Calculated properties

Fe2CoNiB4 (Pm), Mo incorporated on the Fe sublattice (site 1 of 2), site fraction 1/8 / MACE-MPA-0 (machine-learned potential) / substitution energy: 0.63 eV